{"compound": "Ir(CH2CHCH2)(CO) adsorbed on Ir(100)", "method": "rev-vdW-DF2", "C–O bond distance in the adsorbate [Å]": 1.16}